* Na2CdSTe (P3m1), (11-20) surface, 11.4 Å film: WC (remark: doubtful: it includes the strain energy of another functional's geometry) E_surf 0.36 J/m^2
* Ni2AuCuSn4 (P-3m1): GGA-PBEsol average DOS within approximately ±0.4 eV of the Fermi level 0.442 states/eV per atom
* Ta4Ir5Zn (P4/mmm): PET-OMat-S (machine-learned potential) (remark: without LO-TO splitting) maximum zone-center phonon frequency (no LO-TO splitting) 203 1/cm
* V2O3F3 (P1), W substituting for V (site 1 of 4), 1 in 12: SOGGA calculated largest gap near EF 1.384 eV, calculated E_LUMO − E_HOMO 0.208 eV
* Ru3Ni2Al5 (P2/m), manganese-for-ruthenium substitution (MnRu) (site 2 of 2), x_Mn = 11.1%: GGA-PBEsol average DOS within approximately ±0.4 eV of the Fermi level 0.343 states/eV per atom, spin polarization around the Fermi energy -16.94 %, total spin magnetic moment of the cell 2.79 μB, largest atomic spin magnetic moment 2.561 μB
* Nb2C (Pnma), Bi substituting for Nb (site 2 of 2), 1 in 16: HSE average DOS within approximately ±0.4 eV of the Fermi level 0.288 states/eV per atom
* germanium disulfide (Fdd2), manganese-for-germanium substitution (MnGe) (site 1 of 2), 1-in-12 replacement: GGA-PBEsol total spin magnetic moment of the cell 3 μB, largest atomic spin magnetic moment 2.420 μB
* BeCd3Se4 (P-43m): PET-MAD-S 1.6 (machine-learned potential) longitudinal acoustic velocity (polycrystalline average) 3.909 km/s, aggregate shear-wave velocity VS 1.984 km/s, Debye characteristic temperature from elastic data 225.3 K